Computed values

With r2SCAN, we obtain for Hf$_3$Au$_2$Al (Fd$\bar{3}$m) a plasma frequency of 1.96 eV, a rms Fermi velocity of 2.31 ×10⁵ m/s and a resistivity times mean free path of 31.5 ×10⁻¹⁶ Ω m².

With r2SCAN+U, we obtain for Pb2VOF6 (C2/c) a bulk modulus of 52 GPa.

Calculations on Y$_2$AuGe (P2$_1$/m) with r2SCAN yield a unscreened plasma energy of free electrons of 3.14 eV, a least unscreened plasma energy over polarisations of 2.02 eV, a lowest plasmon of 13.69 eV, a sunlight absorbed by an opaque piece of 50 %, a daylight through a 10 nm film of 30 % and a width of hyperbolic range of 0.09 eV.

Calculations on Er$_3$Al$_5$O$_{12}$ (erbium aluminum garnet) (Ia$\bar{3}$d) with r2SCAN yield a bulk modulus of 194 GPa.

Calculations on Sr$_2$NiZn$_3$ (Pmm2) with r2SCAN yield a bulk modulus of 44 GPa.

With r2SCAN, we obtain for Y2Mn3RuSi4 (P-4m2) a log moment slope with log volume of 0.90 and a hydrostatic bulk modulus of 116 GPa.

With r2SCAN shifted to the HSE06 gap, we obtain for KNa$_2$FeH$_6$ (P$\bar{1}$) an onset of direct absorption at 1 per μm of 3.64 eV, a calculated onset above band gap of 0.14 eV, an onset of direct absorption at 10 per μm of 5.62 eV, a direct absorption at 589 nm of 0.00 per μm and an efficiency of an ideal solar cell 0.5 μm thick by direct absorption of 0.6 %.

Calculations on Bi$_2$AmO$_4$I (P4/mmm) with HSE06 yield a calculated band gap of 1.69 eV.

Calculations on Au$_5$Zn$_2$In (Cmmm) with r2SCAN yield a states at the Fermi level of 0.22 per eV per atom.

With r2SCAN+rVV10, we obtain for KTlPbSe$_2$ (C2/m) a hole mass (along b) of 0.47 m_e, a hole mass (at 18° from the normal to the ab plane) of 1.4 m_e and a hole mass (at 18° from a) of 2.4 m_e.

With r2SCAN+rVV10, we obtain for Rb$_3$Np$_2$VS$_6$ (C2/m) a net moment of 0.83 μB per atom.

Calculations on RuSbTe (Pmn2$_1$) with r2SCAN yield a permittivity at 633 nm (ε1) of 16 and a permittivity at 633 nm (ε2) of 11.

Calculations on MgFeO(BO$_3$) warwickite with HSE06 yield a calculated least direct gap of 3.49 eV.

With r2SCAN, we obtain for Ti$_4$C$_3$ (C2/m) a bulk modulus of 202 GPa.

With r2SCAN+U+rVV10, we obtain for Cs$_2$MoBr$_2$Cl$_4$ (I4/mmm) an electron mass (in the ab plane) of 2.3 m_e.

Calculations on YScCu2 (P4/mmm) with r2SCAN yield an energy of formation of -0.24 eV per atom.

Calculations on Na$_2$BaBr$_4$ (Cmcm) with r2SCAN+rVV10 yield an energy of formation of -2.09 eV per atom.

With r2SCAN+rVV10 shifted to the HSE06 gap, we obtain for OsHBrCl$_6$ (P1) a calculated onset above band gap of 0.03 eV, an onset of direct absorption at 10 per μm of 1.33 eV, a direct absorption at 589 nm of 6.0 per μm and an efficiency of an ideal solar cell 0.5 μm thick by direct absorption of 32.4 %.

Calculations on C$_7$H$_8$N$_6$O$_2$S (P$\bar{1}$) with r2SCAN+rVV10 yield a mean Bader basin volume (C) of 8.1 Å³, a mean Bader basin volume (H) of 4.9 Å³, a mean Bader basin volume (O) of 16.5 Å³, a mean Bader basin volume (N) of 13.1 Å³ and a mean Bader basin volume (S) of 24.9 Å³.

With r2SCAN, we obtain for Sr$_2$NiAuP$_2$ (P$\bar{6}$m2) a mean interband ε2 from 800 to 2500 nm of 12.

With r2SCAN, we obtain for Sc$_6$Sb$_2$As$_3$Te (C2/m) a states at the Fermi level per eV per atom of its element (Te 5p) of 0.059.

With r2SCAN, we obtain for Ag$_7$O$_8$(NO$_3$) (Fmm2) an interband ε2 (3 eV) of 4.9 and an interband ε2 (5 eV) of 1.5.

With r2SCAN+U, we obtain for Mn2TiO4 (P4322) a bulk over shear modulus of 2.83, a longitudinal sound speed of 7.13 km/s, a transverse sound speed of 3.49 km/s, a mean sound speed of 3.92 km/s, a Debye temperature of 514 K and a minimum lattice thermal conductivity of 1.5 W/(m K).

With r2SCAN, we obtain for SrAlGe3 (I4mm) a reflectance (450 nm) of 56 %, a reflectance (550 nm) of 56 %, a reflectance (633 nm) of 47 % and a reflectance (650 nm) of 48 %.